Simulation summary

We ran DFT-LDA on V2CuGa (P21/m) and found that its calculated band gap is 0.00 eV. We ran SOGGA on the (010) facet of orthorhombic CoFe2Mn2 (Fmmm, orthorhombic) (7.9 Å thin film) (remark: doubtful: it includes the strain energy of another functional's geometry) and found that its surface energy σ is 3.03 J m⁻². When the (100) facet of tetragonal CeRuSi3 (I4mm, tetragonal) (4.1 Å thin film) is calculated with r2SCAN+SOC (remark: doubtful: it includes the strain energy of another functional's geometry), the surface energy σ is 1.53 J m⁻². When tetragonal AlBiPt2Zr2 (I-42d, tetragonal) is calculated with HSE, the calculated lowest direct band-gap energy E_dir is 1.289 eV and the hole effective mass (harmonic mean over directions) is 0.586 m_e. When the (010) facet of monoclinic C2OTi3 (C2/m, monoclinic) (13.6 Å thin film) is calculated with HSE, the DOS within ~0.2 eV of E_F is 0.285 states/eV per atom. We ran vdW-DF3-opt2 on the (010) facet of orthorhombic GeS2 (germanium disulphide) (Fdd2, orthorhombic) (15.0 Å thin film) and found that its ionization potential (IP) is 6.37 eV. We ran GGA-PBEsol on C(O) (site 2 of 2) in monoclinic BaNaO6Ta2 (C2/m, monoclinic) (1-in-18 replacement) and found that its substitution energy is 6.14 eV. When the (110) facet of tetragonal AgC2K (P4/mmm, tetragonal) (14.9 Å thin film) is calculated with WC (remark: doubtful: it includes the strain energy of another functional's geometry), the surface energy σ is 0.14 J m⁻². We ran r2SCAN+D3(BJ)-ATM on SrRh2Zn2 (I4/mmm) and found that its DOS within ~0.2 eV of E_F is 0.391 states/eV per atom. We ran r²SCAN on the (100) facet of tetragonal Co2NiW (I4/mmm, tetragonal) (3.6 Å thin film) and found that its E_vac − E_F is 4.92 eV. When tetragonal Ir4Pt5 (I4/mmm, tetragonal) is calculated with HSE12s, the DOS within ~0.2 eV of E_F is 1.114 states/eV per atom. We ran r2SCAN+rVV10 on V(Ru)^0 (site 3 of 4) in orthorhombic Co2NbRu4Ta (Pmm2, orthorhombic) (periodic cell with 32 atoms) and found that its DOS within ~0.4 eV of E_F is 1.032 states/eV per atom. We ran PET-OMat-S (machine-learned potential) on TiNb3Mo4 (Pmmm) and found that its ΔE_f is -0.08 eV/atom. We ran r²SCAN on V(C)^0 (next to 6 Ta) in trigonal C4Nb3Ta3W2 (P3m1, trigonal) (48-atom simulation cell, with respect to the elemental phases) and found that its defect formation energy is 3.20 eV. We ran GGA-PBEsol on tetragonal AgAu2Nb (P4/mmm, tetragonal) and found that its ΔE_f is -0.13 eV/atom. We ran GGA-PBEsol on a neutral B interstitial in WPdNi2Ge2 (P4mm) (24-atom cell, from the pure elements) and found that its defect formation energy is 0.82 eV. We ran r2SCAN+rVV10 on the (001) facet of monoclinic Ru2Si (C2/m, monoclinic) (16.2 Å thin film) (remark: doubtful: it includes the strain energy of another functional's geometry) and found that its surface energy σ is 2.96 J m⁻². When a neutral Pd interstitial in PdTl2F5 (P4/mmm) (32-atom cell) is calculated with SCAN, the DOS within ~0.4 eV of E_F is 0.195 states/eV per atom. When the (110) surface of CoPt2Ni (Pmm2) (8.6 Å film) is calculated with r²SCAN, the nearest-neighbor distance averaged over all atoms is 2.545 Å, the extent of the slab's atomic coordinates along the surface normal is 6.577 Å and the min. internuclear distance is 2.529 Å. When trigonal AsBa9Bi2O3 (P-3m1, trigonal) is calculated with MACE-MPA-0 (machine-learned potential), the ΔE_f is -1.48 eV/atom. We ran r²SCAN on Ge(Ga) in rhombohedral Al2As4BGa (R3m, rhombohedral) (1-in-4 replacement) (remark: doubtful) and found that its substitution energy is 1.60 eV. When tetragonal Hf5RuZn4 (P4/mmm, tetragonal) is calculated with GGA-PBEsol, the second-order elastic constant C33 is 171.4 GPa, the second-order elastic constant C44 is 81.15 GPa and the Voigt-Reuss-Hill Poisson ratio ν_VRH is 0.322. When a sheet of ZrTeS4 (P2/m) (4 layers) is calculated with rVV10, the ionization potential (IP) is 6.20 eV. We ran MACE-MPA-0 (machine-learned potential) on monoclinic BaCu2InS3Se (Cm, monoclinic) and found that its ΔE_f is -0.76 eV/atom.